Calculated properties

We ran DFT-r2SCAN on PbEuCl4 (P4/mmm) and found that its E_form is -2.07 eV per atom.
When NiPdIn2 (C2/m) is calculated with DFT-r2SCAN, the E_form is -0.35 eV per atom.
We ran DFT-r2SCAN on ScCoCuAl (F-43m) and found that its E_form is -0.40 eV per atom.
When Sr2AlUO6 (Fm-3m) is calculated with r2SCAN+U, the E_form is -3.43 eV per atom.
When BN (P63/mmc) is calculated with DFT-r2SCAN, the E_form is -1.38 eV per atom. As measured, it has a formation enthalpy of -254.4 kJ/mol, or -1.318 eV/atom (hexagonal, 298 K).
When Rb2ZrBr4Cl2 (I4/mmm) is calculated with r2SCAN+rVV10, the E_form is -2.02 eV per atom.
We ran DFT-PBE on Sr3CrO5 (I4/mcm) and found that its E_form is -2.54 eV per atom.
We ran DFT-r2SCAN on LiPt2O4 (C2/c) and found that its E_form is -0.85 eV per atom.